LiIn5S4Se4 (P-42m), -1% uniaxial deformation along [110] by r2SCAN meta-GGA => electron band mass 0.19 m_0
Pb2GeS3 (Amm2) by GGA-PBEsol => electron band mass 0.20 m_0
ordered MoOI0.5Cl3.5 (P1), at 2 gigapascals by GLLB-SC => electron band mass 1.55 m_0
AsO (C2/c), at 3 gigapascals by r2SCAN+D3(BJ) => electron band mass 0.78 m_0
SrZrO3 (Cmcm), at 2.5 gigapascals by GGA-PBEsol => electron band mass 0.60 m_0
ordered CdS0.25Se0.5Te0.25 (I-42m) by r2SCAN-L => electron band mass 0.10 m_0
CaBi2O6 (P-31m) by mBJ => electron band mass 0.56 m_0
MgAl2O4 spinel, (110) plane strained biaxially by -0.5% by r2SCAN meta-GGA => electron band mass 0.40 m_0